First-principles data

DFT-PBEsol run on ZB gallium monoarsenide, strained +1.5% in shear between [110] and [001] finished: mean distance to the nearest neighbour = 2.443 Å, shortest distance from As to its first shell of neighbours = 2.443 Å, longest distance from As to its first shell of neighbours = 2.459 Å
HSE06@PBE run on Mg6N2PSb (P4/mmm, No. 123) finished: calculated band gap = 1.89 eV